Calculated properties

Crystal	Symmetry	System	Functional	Remark	Result
SrCuSF	P4/nmm, #129	-1.2% strain applied along the [001] axis	HSE	-	strong-absorption onset (α = 10 μm⁻¹) 3.869 eV; optical reflectance for 589 nm light 14.34 %; RI at 589 nm 2.219; Im(ñ) at 589 nm 0.000; RI at 193 nm 2.287; Im(ñ) at 193 nm 1.106
gray Se	-	-	DFT-LDA	doubtful: the result may owe much to the strain of another method's geometry	strong-absorption onset (α = 10 μm⁻¹) 1.635 eV
FrNa2LiCu2P2	C2/m, #12	at a pressure of 3 GPa	HSE	-	strong-absorption onset (α = 10 μm⁻¹) 1.852 eV; optical reflectance for 589 nm light 34.49 %; RI at 589 nm 3.599; Im(ñ) at 589 nm 0.908; RI at 193 nm 1.391; Im(ñ) at 193 nm 1.729
MgLi2SiS4	C2, #5	-	HSE	-	strong-absorption onset (α = 10 μm⁻¹) 5.195 eV; optical reflectance for 589 nm light 13.29 %; RI at 589 nm 2.147; Im(ñ) at 589 nm 0.000; RI at 193 nm 3.233; Im(ñ) at 193 nm 1.188
ordered Sn0.5Ge0.5O	Pc, #7	under biaxial strain of +1% in the (010) plane	mBJ	-	strong-absorption onset (α = 10 μm⁻¹) 3.380 eV; optical reflectance for 589 nm light 18.76 %; RI at 589 nm 2.528; Im(ñ) at 589 nm 0.000; RI at 193 nm 1.641; Im(ñ) at 193 nm 1.176
HfSn2PtS8	P3m1	+2.4% biaxial strain in the (0001) plane	GW (G0W0@HSE06)	-	strong-absorption onset (α = 10 μm⁻¹) 2.618 eV; optical reflectance for 589 nm light 28.37 %; RI at 589 nm 3.280; Im(ñ) at 589 nm 0.005; RI at 193 nm 2.797; Im(ñ) at 193 nm 1.837
InBiSb2S3Te3	Pm, #6	-	r²SCAN	doubtful	strong-absorption onset (α = 10 μm⁻¹) 1.271 eV
Ca3CdZn2N2As2	Pm, #6	-	GGA-PBEsol	-	strong-absorption onset (α = 10 μm⁻¹) 1.764 eV; optical reflectance for 589 nm light 39.89 %; RI at 589 nm 4.244; Im(ñ) at 589 nm 0.862; RI at 193 nm 1.332; Im(ñ) at 193 nm 1.845